DFT results

Formula; Symmetry; System; Method; Remark; Result
3C-SiC; F-43m; Au on Si's site, net spin 3 μB at charge 0 and 2 μB at charge -1; HSE06; "the spin is unsure; from an extrapolated curve; such barriers missed their lab check, and real ones can be far lower"; E_b,n (classical, CC diagram, q = 0 before capture) 0.14 eV
diamond (C); -; O_C center, net spin 0 μB at charge +2 and 1 μB at charge +1; r2SCAN; "the carrier changes its orbital on the way; one charge would lose its carrier to a band; such barriers missed their lab check, and real ones can be far lower"; "classical hole trapping barrier from configuration-coordinate potential energy curves, defect charge +1 before capture 0.19 eV; Marcus-theory energy barrier to hole capture, initial charge +1 0.16 eV"
monoclinic Ga2O3; -; V_Ga–Zr_Ga pair, on the Ga site with 4 O neighbours at a mean 1.84 Å and the Ga site with 4 O neighbours at a mean 1.84 Å, net spin 2 μB at charge +2 and 1 μB at charge +1; HSE06; "the same atoms are lower as another defect; one charge is never the lowest (negative U); the pair isn't bound at some charges; the carrier changes its orbital on the way; one vibration describes it poorly; the host also self-traps holes; from an extrapolated curve; such barriers missed their lab check, and real ones can be far lower"; classical hole trapping barrier from configuration-coordinate potential energy curves, defect charge +1 before capture 0.04 eV
m-HfO2; -; Li_i–Ti_Hf pair, net spin 1 μB at charge +2 and 0 μB at charge +1; HSE06; "the same atoms are lower as another defect; the host also self-traps holes; such barriers missed their lab check, and real ones can be far lower"; classical hole trapping barrier from configuration-coordinate potential energy curves, defect charge +1 before capture 0.17 eV
α-Al2O3; -; C_O center, net spin 2 μB at charge 0 and 1 μB at charge -1; HSE06; "from an extrapolated curve; such barriers missed their lab check, and real ones can be far lower"; classical hole trapping barrier from configuration-coordinate potential energy curves, defect charge -1 before capture 1.11 eV
bixbyite In2O3; -; V_In–Ti_In pair, on the In site with 6 O neighbours at a mean 2.18 Å and the In site with 6 O neighbours at a mean 2.19 Å, net spin 1 μB at charge +1 and 0 μB at charge 0; r2SCAN; "one charge is never the lowest (negative U); a lower electronic state was found; the host also self-traps holes; such barriers missed their lab check, and real ones can be far lower"; "classical hole trapping barrier from configuration-coordinate potential energy curves, defect charge 0 before capture 0.00 eV; Marcus-theory energy barrier to hole capture, initial charge 0 0.00 eV"